Q: What does GGA-PBEsol give for trigonal Ga2AlN3 (gallium aluminum nitride) [P3m1, trigonal]?
A: The directionally averaged hole effective mass (harmonic mean) is 0.600 m_0.

Q: What does r²SCAN give for orthorhombic intermetallic Lu4CoSn8 [Pmm2, orthorhombic] (+1% biaxial strain in the (001) plane)?
A: The cell length a is 4.383 Å, the length of lattice vector b is 4.397 Å, the lattice constant c is 16.28 Å, the density ρ is 9.040 g/cm³, the average nearest-neighbor distance is 2.895 Å and the minimum distance from Sn to its nearest neighbors is 2.415 Å.

Task: estimate the GGA-PBEsol result for cubic intermetallic CdPtAgGa [F-43m, cubic].
Answer: formation energy per atom -0.12 eV/atom

Task: estimate the DFT-LDA result for orthorhombic osmium diselenide [Pnnm, orthorhombic] (on the lattice of FeSe2).
Answer: calculated lowest direct bandgap 1.379 eV

Task: estimate the GGA-PBE result for trigonal intermetallic Co5PtNi4 [P3m1, trigonal] (remark: doubtful: it includes the strain energy of another functional's geometry).
Answer: formation energy per atom 0.05 eV/atom

Q: What does DFT-LDA give for Cs2AuInBr6 [Fm-3m] (remark: without LO-TO splitting)?
A: The top zone-centre optical mode is 180 cm-1.

Q: What does PBEsol+D3(BJ) give for hexagonal Ga4N3P [P-6m2, hexagonal] (remark: doubtful: it relaxed to a cell whose proportions differ from the given one's by over 8%)?
A: The calculated band gap Eg is 0.00 eV.

Task: estimate the PBE+D3(BJ) result for monoclinic BrCuTe2 [P21/c, monoclinic] (on the lattice of CuTe2I).
Answer: directionally averaged hole effective mass (harmonic mean) 1.623 m_0

Q: What does GGA-PBEsol give for monoclinic Al8As7Sb [Pm, monoclinic] (-1% biaxial strain in the (001) plane)?
A: The minimum optical phonon frequency ω_min at the Γ point (imaginary modes negative) is 50.82 cm-1.

Q: What does r²SCAN give for tetragonal In5AlP6 (indium aluminum phosphide) [P-4m2, tetragonal] (at 6 GPa)?
A: The directionally averaged hole effective mass (harmonic mean) is 0.243 m_0.

Q: What does GGA-PBEsol give for orthorhombic intermetallic LaNiAl2 [Cmmm, orthorhombic] (+1.5% biaxial strain in the (001) plane, other dimensions held)?
A: The density of states N(E) averaged over approximately EF ± 0.2 eV is 0.799 states/eV per atom, the energy relative to the unstrained structure is 5.805 meV/atom and the average in-plane normal stress (+ tensile, − compressive) is 3.001 GPa.

Task: estimate the MACE-MPA-0 (machine-learned potential) result for tetragonal TaMoN2 (tantalum molybdenum nitride) [P4/mmm, tetragonal].
Answer: formation energy per atom -0.53 eV/atom